Simulation summary

r2SCAN meta-GGA gives Pd₇ScAs₂(100) surface (I4/mmm) (4.0-Å-thick slab) a surface energy of 1.4 J/m2.

HSE06 hybrid DFT gives RhIrLa₂Mg₄(010) surface (Amm2) (4.1-Å-thick slab) (remark: doubtful: it includes the strain energy of another functional's geometry) a surface energy of 0.7 J/m2.

DFT (PBEsol) predicts that Mn₂YSi(11-20) surface (R3m) (11.5-Å-thick slab) has a surface energy of 2.1 J/m2.

PBEsol+D3 predicts that SnCdNaKS₄(100) surface (I-4) (17.4-Å-thick slab) (remark: doubtful: it includes the strain energy of another functional's geometry) has a surface energy of 0.5 J/m2.

PET-OMAD-S (machine-learned potential) predicts that TiPSe(001) surface (Immm) (12.0-Å-thick slab) has a surface energy of 1.3 J/m2.

r2SCAN meta-GGA predicts that the (10-10) surface of In5AlAs6 (P31m) (6.4 Å film) has a surface energy of 0.6 J/m2.

vdW-DF-cx gives WTa₄C₅(100) surface (C2/m) (18.0-Å-thick slab) (remark: doubtful: it includes the strain energy of another functional's geometry) a surface energy of 3.7 J/m2.

HISS gives Ni₃PtFe₃Mn(010) surface (Imm2) (9.0-Å-thick slab) (remark: doubtful: it includes the strain energy of another functional's geometry) a surface energy of 1.5 J/m2.